ferruccite (sodium borofluoride) (space group Cmcm), (001) facet, 3.5 Å slab; GGA-PBE; ionization potential 9.04 eV
WSeTe, neutral Se vacancy in a sheet, 36-atom cell; GGA-PBEsol (remark: doubtful); ionization potential 5.35 eV
In2AlSb3 (space group P3m1), (11-20) surface, 9.0 Å film; GGA-PBE; ionization potential 4.63 eV
indium(II) sulfide (InS) (space group C2/m), 2D sheet, 3-layer; PBE+D3(BJ); ionization potential 5.80 eV